Calculated properties

compound & space group & system & experiment & functional & remark & magnetization M [Bohr magnetons per atom] \\
\hline
FeCoPtMn & Pmmm & - & - & WC & not the ground state & 1.02 \\
NiAs-type MnSe & No. 194 & (0001) in-plane biaxial strain of -1% & - & DFT-LDA & - & 0.00 \\
MgFeNi3Al5 & No. 156 & - & - & DFT (PBE) & - & 0.12 \\
Ni3Fe & No. 225 & - & Ni3Fe (Cu3Au type, Pm-3m): saturation moment per atom 1.2 μB (0 K, ordered state) & BLYP & - & 1.11 \\
HfVSe4 & P-3m1 & - & - & DFT-LDA & - & 0.17 \\
La3TiAl2O9 & No. 123 & - & - & DFT (PBEsol) & doubtful & 0.04 \\
MnFe2 & No. 65 & - & - & revPBE & - & 1.77 \\
RbFeZr2O6 & No. 38 & lattice parameters set to KFeZr2O6 values & - & DFT (PBEsol) & - & 0.50 \\